Simulation summary

AgTeO2F (space group P21/m) by HSE06 hybrid DFT -> calculated band gap 3.07 eV